* AlN(10-10) surface with one NH₂ bonded to each topmost Al atom and one H to each topmost N atom, reaction N-AlMeCl* + H → N-AlCl* + CH4 (ligand's removal by a hydrogen atom; following N-H* + AlMe2Cl → N-AlMeCl* + CH4; the grafted Al is bonded to one N and one NH2 of the surface), simulation cell of area 0.93 nm²: r²SCAN+rVV10 (remark: not checked against measurements) energy of adsorption of the unreacted species (exothermic taken as negative) -0.13 eV, reaction energy after byproduct desorption, relative to the separated reactants -1.27 eV, net energy change for adsorption plus surface reaction, starting from separated reactants and excluding product desorption -1.44 eV, energy cost of releasing the product molecule from the surface into the gas phase 0.17 eV